First-principles data

Formula	Space group	System	Method	Result
α-BeBr2	-	-	r²SCAN+rVV10	root-mean-square displacement of Be along one axis at 0 K 0.074 angstrom; root-mean-square displacement of Br along one axis at 0 K 0.054 angstrom
tetragonal InF	P4/nmm, no. 129	p-type transport	HSE06 + SOC	maximum power factor divided by relaxation time at 900 K 0.00077 ×10¹⁰ W/(m K² s)
hexagonal MnPdAs	P-62m, no. 189	-	DFT (r2SCAN)	pressure shift rate of the highest-frequency vibrational mode 3.8 cm-1/GPa; mode Grüneisen parameter γ(ω_max) 2.02; min. Grüneisen γ (modes ≥ 50 cm-1) 1.2; bulk modulus 119 GPa
orthorhombic SrCaZnBi2	Cmc2_1, no. 36	at 600 K	r²SCAN+rVV10	lattice thermal conductivity κL of an individual 100 nm crystallite along the a axis 0.76 W m⁻¹ K⁻¹; lattice thermal conductivity along the b axis within a single 100 nm grain 0.55 W m⁻¹ K⁻¹; intragranular κ_lat along the c axis (grain size 100 nm) 0.46 W m⁻¹ K⁻¹